## [Rh(C3H4N2)(OH)(H2O)4]²⁺ in aqueous solution, octahedral, singlet, ligand bound by 1 ring N, protonated at ring N; ligand, in any protonation state: imidazole
ωB97M-V/SMD//B3LYP-D4 with no outer waters results
Rh–N(ring) WBI: 0.51
WBO(Rh–OH): 0.60
minimum Rh–water Wiberg bond order: 0.24
max. WBI(Rh–OH2): 0.34